Simulation summary

Crystal, Functional, Remark, Result, measured
P63mc CdSe(10-10) on P21/c ZrO2(11-1), r2SCAN+rVV10 with HSE06 band edges, -, VBO (CdSe − ZrO2) 2.32 eV; CBO (CdSe − ZrO2) -1.42 eV, -
I-42d CuAlTe2(001) on P-4m2 InGaSb2(100) [zincblende (110)], r2SCAN+rVV10 with HSE06 band edges, -, VBO (CuAlTe2 − InGaSb2) -0.68 eV; CBO (CuAlTe2 − InGaSb2) 1.32 eV, -
tetragonal Si3Ge (112) [diamond structure (110)]/cubic ZnSe (110), HSE06, not checked against measurements, VBO (Si3Ge − ZnSe) 1.10 eV; CBO (Si3Ge − ZnSe) -0.41 eV, -
L12 Ni3Si (100) on a rock-salt NbN (100) substrate, r2SCAN+rVV10, -, work per unit area to separate the interface into two free surfaces 3.42 J/m²; closest atomic contact across the interface 2.02 Å; ΔΦ (Ni3Si relative to NbN) 2.05 eV, -
hexagonal C (0001) on a TaN (11-20) (P-62m) substrate, r2SCAN+rVV10, -, work per unit area to separate the interface into two free surfaces 0.46 J/m², -
"tetragonal CdZnTe2 (001) [zincblende (100)]/cubic InAs (100), fit 3", HSE06, not checked against measurements, VBO (CdZnTe2 − InAs) 0.14 eV; CBO (CdZnTe2 − InAs) 1.39 eV, -
orthorhombic CsO (011) on a cubic RuSi (110) substrate, r2SCAN+rVV10, -, work per unit area to separate the interface into two free surfaces 0.60 J/m²; closest atomic contact across the interface 3.61 Å; interface dipole potential -3.52 eV, -
monoclinic Ni5Ge3 (100) on a B3 AlSb (110) substrate, r2SCAN+rVV10, this method failed a lab check: work of separation, work per unit area to separate the interface into two free surfaces 2.12 J/m², -
ZnSe (001) with a Cr overlayer, r2SCAN, -, interface energy 1.85 J/m², -
cubic perovskite RbGeI3 (110) on a cubic BAs (110) substrate, r2SCAN+rVV10, -, work per unit area to separate the interface into two free surfaces 0.45 J/m²; closest atomic contact across the interface 2.35 Å; interface dipole potential -0.13 eV, -
largely disordered IrLu on amorphous HfO2, r2SCAN, a learned potential made the glass; this method failed its lab check, EWF 3.793 eV, -
"Pb0.5Sr0.5TiO3/SrSn0.5Zr0.5O3 heterojunction, pseudomorphic on KTa0.5Nb0.5O3(001)", a dielectric-dependent hybrid + SOC, -, VBO (Pb0.5Sr0.5TiO3 − SrSn0.5Zr0.5O3) 1.621 eV; computed E_g(Pb0.5Sr0.5TiO3) 2.620 eV; computed E_g(SrSn0.5Zr0.5O3) 6.782 eV, -
Nowotny–Juza LiZnN (110)/cubic AlAs (110), r2SCAN+rVV10 with HSE06 band edges, -, VBO (LiZnN − AlAs) -0.28 eV; CBO (LiZnN − AlAs) -0.36 eV, -
"a-ZrO2/largely disordered VZr interface, interfacial oxygen 4.5 nm⁻²", r2SCAN with HSE06 band edges, a learned potential made the glass; doubtful, E_F − E_v at the interface 4.358 eV, -
"In0.0625Al0.9375As0.6875Sb0.3125/In0.1875Al0.8125As0.8125Sb0.1875 heterojunction, pseudomorphic on InP(001)", HSE06 + SOC, -, CBO (In0.1875Al0.8125As0.8125Sb0.1875 − In0.0625Al0.9375As0.6875Sb0.3125) 0.037 eV; VBO (In0.0625Al0.9375As0.6875Sb0.3125 − In0.1875Al0.8125As0.8125Sb0.1875) 0.103 eV; computed E_g(In0.0625Al0.9375As0.6875Sb0.3125) 1.551 eV; computed E_g(In0.1875Al0.8125As0.8125Sb0.1875) 1.690 eV, -
"In0.6875Al0.3125As0.8125P0.1875/InP heterojunction, pseudomorphic on InP(001)", HSE06 + SOC, -, CBO (InP − In0.6875Al0.3125As0.8125P0.1875) -0.042 eV; VBO (In0.6875Al0.3125As0.8125P0.1875 − InP) 0.255 eV; computed E_g(In0.6875Al0.3125As0.8125P0.1875) 1.172 eV; computed E_g(InP) 1.384 eV, -
PdGe on InGaAs2(110), r2SCAN with HSE06 band edges, this method failed a lab check: a barrier's change between two contacts on one III–V crystal; this method failed a lab check: a barrier's change between two nitrides or other such compounds on Si or Ge, E_c − E_F at the interface 0.03 eV; E_F − E_v at the interface 0.48 eV, -
a-ZrO2/BiGa interface, r2SCAN, a learned potential made the glass; this method failed a lab check: effective work function on HfO₂, EWF 3.961 eV, -
cubic GaAs (110) on a tetragonal AlInAs2 (100) [zincblende (110)] substrate, r2SCAN+rVV10, -, reversible work per unit area to separate the interface into two free surfaces 1.74 J/m²; minimum atom–atom separation across the interface 2.46 Å; interface dipole energy 0.01 eV, -
GaN (000-1) with a Ti3SiC2 overlayer, r2SCAN with HSE06 band edges, this method failed its lab check, E_c − E_F at the interface 0.28 eV; E_F − E_v at the interface 2.87 eV, "Ti3SiC2 on GaN: Schottky barrier for holes = 0.7 eV (p-type; sputtered Ti-Si-C film annealed at 1073 K to form Ti3SiC2, current-voltage)"
"Ga0.5Al0.5As/Ga0.0625Al0.9375As heterojunction, pseudomorphic on In0.5Ga0.5P(001)", HSE06 + SOC, -, CBO (Ga0.0625Al0.9375As − Ga0.5Al0.5As) -0.227 eV; VBO (Ga0.5Al0.5As − Ga0.0625Al0.9375As) 0.257 eV; computed E_g(Ga0.5Al0.5As) 1.953 eV; computed E_g(Ga0.0625Al0.9375As) 1.982 eV, -
CrSi2-type NbGe2 (10-10) on a tetragonal Ga2AsP (100) [zincblende (110)] substrate, r2SCAN+rVV10, -, closest atomic contact across the interface 2.36 Å; interface dipole potential -0.88 eV, -
tetragonal CdSiAs2 (110)/cubic GaAs (110), r2SCAN+rVV10, not checked against measurements, VBO (CdSiAs2 − GaAs) -0.18 eV; CBO (CdSiAs2 − GaAs) 0.01 eV, -
tetragonal Pt2Si (112)/tetragonal ZnSiAs2 (101) Schottky contact, r2SCAN+rVV10 with HSE06 band edges, this method failed a lab check: a barrier's change between two metals on one substrate, E_c − E_F at the interface 1.22 eV; E_F − E_v at the interface 0.47 eV, -
Im-3m Cr(100) on Fm-3m NiO(100), r2SCAN+rVV10, -, closest atomic contact across the interface 1.96 Å; interface dipole potential 0.80 eV, -
"CdTe0.375S0.625/CdSe0.4375S0.5625 heterojunction, pseudomorphic on ZnTe(001)", HSE06 + SOC, -, CBO (CdSe0.4375S0.5625 − CdTe0.375S0.625) -0.148 eV; VBO (CdTe0.375S0.625 − CdSe0.4375S0.5625) 0.515 eV; computed E_g(CdTe0.375S0.625) 1.284 eV; computed E_g(CdSe0.4375S0.5625) 1.652 eV, -
AlN (0001) with a TiGa3 overlayer, r2SCAN with HSE06 band edges, this method failed its lab check, E_c − E_F at the interface 2.69 eV; E_F − E_v at the interface 2.91 eV, -
cubic BaF2 (111) on a 3C-Ag (111) substrate, r2SCAN+rVV10, this method missed its lab check, film's static dielectric constant along the surface normal 7.40, -
Au alloyed with Al (T = 700 K), r2SCAN, -, grain boundary segregation free energy -0.383 eV; segregation energy at the most favorable site -0.325 eV; solute relaxation volume -2.907 Å³, -
R-3m Sr2NBr(10-14) on Pmn21 Cu2ZnSiS4(010), r2SCAN+rVV10, -, work per unit area to separate the interface into two free surfaces 0.72 J/m²; closest atomic contact across the interface 1.81 Å; interface dipole potential -1.36 eV, -
Pt3Sn(111) on Pd-ended PdCoO2(0001) (delafossite structure), r2SCAN+rVV10, -, reversible work per unit area to separate the interface into two free surfaces 4.09 J/m²; contact angle (CA) 0 deg; equilibrium interfacial distance d_0 2.26 Å, -
crystalline CuTa on amorphous HfO2 with 2 O/nm² between them, r2SCAN with HSE06 band edges, a learned potential made the glass; doubtful, E_F − E_v at the interface 3.975 eV, -